Computed values

orthorhombic AgAuSr (space group Pnma, No. 62), (110) slab, 4.0 Å film by DFT (r2SCAN) → γ_surf 0.8 J m-2
PdPtSi4 (space group Fdd2) by MACE-MPA-0 (machine-learned potential) → compression modulus 158 GPa
rhombohedral AgF₂Rb (space group R3̄m, No. 166) by MVS → computed min. direct gap 3.963 eV
rhombohedral Al₂InN₃ (space group R3, No. 146), Sn replacing Al (Sn_Al) (site 2 of 2), 1 in 8 by r2SCAN+D3(BJ)-ATM (remark: doubtful) → total magnetization of the cell 0.125 Bohr magnetons, maximum local spin moment 0.031 Bohr magnetons